DFT results

When SnSi2S6 (C2/c) is calculated with r²SCAN, the formation energy is -0.6 eV/atom.

When Br4 I2 K2 Ta1 (#2) is calculated with r²SCAN+rVV10, the mean spins with what they induce (Ta) is 1 μB.

When K2AgCoF6 (P-1) is calculated with r²SCAN+U, the mean Bader charge (K) is 0.90 e, the mean Bader charge (Ag) is 0.85 e, the mean Bader charge (Co) is 1.93 e and the mean Bader charge (F) is -0.77 e.

We ran r²SCAN on Au1 La1 Si3 Sr1 (#69) and found that its elastic constant (C44) is 48.1 GPa, its elastic constant (C55) is 65.5 GPa and its elastic constant (C66) is 50.4 GPa.

When Cu1 F5 Zn1 (#15) is calculated with r²SCAN, the mean Bader charge (Cu) is 1.78 e, the mean Bader charge (Zn) is 1.59 e and the mean Bader charge (F) is -0.67 e.

We ran r²SCAN on Cs4 Ge1 Pb1 Zn2 (#38) and found that its hole mass (along b) is 0.68 m_e, its hole mass (along a) is 1.2 m_e and its hole mass (along c) is 3.3 m_e.

When Fe1 Pd2 Pt3 (#65) is calculated with r²SCAN, the plasma frequency is 5.60 eV, the rms Fermi velocity is 5.27 ×10⁵ m/s, the resistivity times mean free path is 9.64 ×10⁻¹⁶ Ω m², the lowest plasma frequency is 4.58 eV, the highest plasma frequency is 6.26 eV and the resistivity times mean free path along best axis is 7.81 ×10⁻¹⁶ Ω m².

When Pt1 Rh1 Ru1 (#59) is calculated with r²SCAN, the unscreened plasma energy of free electrons is 6.37 eV, the least unscreened plasma energy over polarisations is 5.66 eV, the plasmonic quality −ε1/ε2 at 633 nm is 0.90, the sunlight absorbed by an opaque piece is 19 %, the daylight through a 10 nm film is 9 % and the width of hyperbolic range is 0.00 eV.

When Al1 S5 Sb1 Sr2 (#36) is calculated with r²SCAN, the mean Bader charge (Sr) is 1.56 e, the mean Bader charge (Al) is 2.33 e, the mean Bader charge (Sb) is 1.28 e and the mean Bader charge (S) is -1.34 e.

When C$_{18}$H$_{16}$O$_{5}$S (#2) is calculated with r²SCAN+rVV10, the mean electron effective mass is 7.60 m_e.

We ran HSE on C14H17BrCl2N2S (P-1) and found that its theoretical band gap is 4.6 eV.

We ran r²SCAN on Y4Rh3Ga (Pmm2) and found that its states at the Fermi level is 0.66 per eV per atom.

We ran r²SCAN+rVV10 on Ba1 I1 P1 Sr1 (#160) and found that its hole mass (in the ab plane) is 3.5 m_e and its hole mass (along c) is 11 m_e.

When C15H11ClO2 (P-1) is calculated with HSE, the theoretical band gap is 3.7 eV.

We ran r²SCAN+U on Bi1 O3 V1 (#14) and found that its mean Bader basin volume (Bi) is 16.5 Å³, its mean Bader basin volume (V) is 7.8 Å³ and its mean Bader basin volume (O) is 11.9 Å³.

We ran r²SCAN on C15 HoPt$_{2}$ and found that its interband ε2 (0.5 eV) is 43, its interband ε2 (0.75 eV) is 69, its interband ε2 (1 eV) is 33, its interband ε2 (1.25 eV) is 26, its interband ε2 (1.5 eV) is 17 and its interband ε2 (2 eV) is 25.

We ran r²SCAN on Ga1 Ir2 Mg1 Sr2 (#72) and found that its mean Bader basin volume (Sr) is 20.6 Å³, its mean Bader basin volume (Mg) is 6.3 Å³, its mean Bader basin volume (Ir) is 38.0 Å³ and its mean Bader basin volume (Ga) is 14.7 Å³.

When Cs2TlMo3F12 (C2/m) is calculated with HSE, the theoretical least direct gap is 3.40 eV.

We ran r²SCAN on Ag1 Ca2 F8 La1 (#139) and found that its electrons per atom (filled shells, Ag 4d) is 10, its band centre from the valence band top (filled shells, Ag 4d) is -0.40 eV, its electrons per atom (filled shells, La 5d) is 0.9, its band centre from the valence band top (filled shells, La 5d) is -4.49 eV, its electrons per atom (filled shells, La 4f) is 0.2 and its band centre from the valence band top (filled shells, La 4f) is -3.58 eV.

We ran r²SCAN on La3 Mg1 Pd12 (#123) and found that its resistivity times mean free path along worst axis is 33.7 ×10⁻¹⁶ Ω m².

When K2AgCeBr6 (P21/c) is calculated with r²SCAN+U, the field gradient Vzz (K) is -0.66 ×10²¹ V/m², the field gradient's asymmetry (K) is 0.52, the quadrupole coupling size (K) is 0.965 MHz, the highest NQR line (K) is 0.504 MHz, the field gradient Vzz (Ag) is 1.22 ×10²¹ V/m² and the field gradient's asymmetry (Ag) is 0.96.

We ran r²SCAN on Pt1 Si3 Sr2 (#191) and found that its plasma frequency is 3.07 eV, its rms Fermi velocity is 4.39 ×10⁵ m/s, its resistivity times mean free path is 26.0 ×10⁻¹⁶ Ω m², its lowest plasma frequency is 2.48 eV, its highest plasma frequency is 3.32 eV and its resistivity times mean free path along best axis is 23.7 ×10⁻¹⁶ Ω m².

We ran r²SCAN on Al5 Mn6 Ti1 (#71) and found that its net magnetic moment is 1.5 μB/atom.

We ran r²SCAN on In2 Pd2 Sc1 (#166) and found that its theoretical band gap is 0.0 eV.

When K3Ca2BiO6 (C2/m) is calculated with r²SCAN with spin–orbit coupling, the r2SCAN gap with the coupling is 2.35 eV.

We ran r²SCAN on K8 Tl10 Zn1 (#126) and found that its formation energy is -0.2 eV/atom.

We ran r²SCAN+rVV10 on Nb2 Ni1 Se4 Te2 (#12) and found that its states at Fermi level with spin-orbit coupling is 0.25 per eV per atom.

When GaCrF3 (P-1) is calculated with r²SCAN+U+rVV10, the elastic constant (C11) is 40.2 GPa, the elastic constant (C12) is 16.4 GPa, the elastic constant (C13) is 13.1 GPa, the elastic constant (C22) is 31.3 GPa, the elastic constant (C23) is 1.5 GPa and the elastic constant (C33) is 44.8 GPa.

We ran r²SCAN+U+rVV10 on Mn1 O8 S2 (#12) and found that its formation energy is -1.5 eV/atom.

We ran r²SCAN on LaAu2Zn4 (Cmmm) and found that its resistivity times mean free path along worst axis is 25.9 ×10⁻¹⁶ Ω m².

We ran r²SCAN on Mo3CoB3 (Cmcm) and found that its reflectance (450 nm) is 50 %, its reflectance (550 nm) is 59 %, its reflectance (633 nm) is 62 % and its reflectance (650 nm) is 62 %.

We ran r²SCAN on La3 Sr1 Zn4 (#123) and found that its permittivity at 633 nm (ε1) is -4.8 and its permittivity at 633 nm (ε2) is 19.